First-principles data

orthorhombic BiBr₂F in #71 / optB86b-vdW / formation energy: -1.28 eV/atom
zinc-blende InP / DFT-HSE06 / calculated least direct gap: 1.42 eV; vs measured: band gap 1.35 eV (300 K)